Simulation summary

Ir (space group #225), B bound to a monovacancy, vacancies in thermal equilibrium, B2H6 and H2 partial pressures of 1 bar each, neglecting compound formation by r2SCAN+rVV10 on rescaled r2SCAN geometries (remark: not checked against measurements) => log₁₀ ceq (dissolved B atoms per host atom, T = 100 °C) -13.3, log₁₀ ceq (dissolved B atoms per host atom, T = 400 °C) -4.7